| formula | space group | method | density of electronic states g(E) within roughly 0.2 eV on either side of the Fermi level [states/eV per atom] |
|---|---|---|---|
| Hf2InS3 | P-3m1 | GGA-PBEsol | 0.452 |